DFT results

(-111) facet of monoclinic HfO2, bare before replacement of O by 2 Cl at 0.8 nm⁻², recoil ejection of HfCl from the surface, kick along the outward surface normal applied to HfCl as a unit, bridging ligands included, 5 Hf-O, 1 Hf-Cl and 1 Cl-Hf surface bonds, Hf 1.77 Å beneath the topmost atom, 1.31 nm² supercell, T = 0 K
functional: r2SCAN
mean Bader charge of the Cl bonded to it (before the kick): -0.70 e
mean Bader charge of the Hf bonded to it (before the kick): 2.59 e
mean Bader charge of the O bonded to it (before the kick): -1.30 e